DFT results

We ran optB88-vdW//r2SCAN+rVV10 on the reaction BuSH → SBu* + H* (by S-H scission, opening one of the surface's Si-Ge bonds; BuSH = butanethiol) on Si0.5Ge0.5(100), with OH on each dimer's Si and H on its Ge, on alternate sides of the row (1.22 nm² periodic slab model) (remark: r2SCAN+rVV10 missed its lab check on barriers; one random arrangement of the alloy) and found that its activation barrier (from the adsorbed state) is 1.14 eV and its transition-state energy (relative to the separated reactants) is 0.37 eV.

We ran rev-vdW-DF2//r2SCAN+rVV10 on the reaction O-H* + MoO2Cl2 → O-MoO2Cl* + HCl (first ligand exchange) on Ge(100)-(2×1), with one OH and one H on each dimer, and every OH on the same side of the row (1.28 nm² cell) (remark: r2SCAN+rVV10 missed its lab check on barriers) and found that its activation barrier (from the adsorbed state) is 0.67 eV, its transition-state energy (relative to the separated reactants) is -0.37 eV, its reverse barrier (from the adsorbed products) is 0.18 eV and its overall barrier (largest rise from any state to a later one, desorption included) is 0.71 eV.

We ran RPBE//r2SCAN+rVV10 on the reaction Si-H* + Hf(NEtMe)4 → Si-Hf(NEtMe)3* + HNEtMe (ligand exchange on a hydrogen-ended surface) on H-terminated Si(100)-(2×1) with one H per dimer atom (1.18 nm² simulation cell) (remark: not checked against measurements; a lower path may exist; crowded by its periodic images) and found that its activation barrier (from the adsorbed state) is 0.54 eV, its transition-state energy (relative to the separated reactants) is 1.21 eV and its reverse barrier (from the adsorbed products) is -0.41 eV.

We ran RPBE//r2SCAN+rVV10 on the reaction O-H* + GaEt3 → O-GaEt2* + C2H6 (first ligand exchange) on hydroxylated monoclinic HfO₂(1̄11) surface with terminal and bridging OH densities of 2.3 and 2.3 nm⁻², respectively (1.31 nm² simulation cell) (remark: r2SCAN+rVV10 missed its lab check on barriers; a higher saddle may lie on the way; other bonds change too) and found that its activation barrier (from the adsorbed state) is 0.60 eV, its transition-state energy (relative to the separated reactants) is 0.92 eV and its reverse barrier (from the adsorbed products) is 1.21 eV.